{"compound": "Fe2CoNi3", "space_group": "Cmmm", "method": "r²SCAN", "cell volume per atom [Å³ per atom]": 11}
{"compound": "BaSc2Te4", "space_group": "No. 62", "method": "HSE", "theoretical direct gap E_g^dir [eV]": 1.10}